Calculated properties

Crystal & System & Method & Remark & Result \\
\hline
clean (10-10)-oriented AlN surface & N atom (in C9H24HfN3; bonded to 2 C and Hf, and to Al of the surface; one of 2 alike) of reacted Hf(NEtMe)4 (split into C9H24HfN3 (on Al and N) and C3H8N (on Al)), coverage 0.59 per nm² & r2SCAN ΔSCF on r2SCAN+rVV10 geometries & not checked against measurements; other products may be lower & N 1s core-electron binding energy (CEBE) relative to that of N with 2 C and one Hf as bonded neighbors in the free TEMAH molecule 0.79 eV; N 1s binding energy shift excluding final-state screening, with respect to N bonded to 2 C and Hf in gas-phase TEMAHf 1.73 eV; final-state term ΔE_final of the N 1s binding-energy shift from N with 2 C and one Hf as nearest neighbours in Hf(NEtMe)4 vapour -0.94 eV \\
m-hafnium oxide & N-Sr pair (N_O–Sr_Hf), charge -1, on the O site with 3 Hf at 2.04 to 2.14 Å, atom: N with 1 O at 1.54 Å, 3 Hf at 2.05 to 2.56 Å and 1 Sr at 2.68 Å, part of the defect & PBEsol ΔSCF on r2SCAN geometries & such values missed their lab check & N 1s XPS chemical shift vs. N on the O site (q = -1) 2.49 eV \\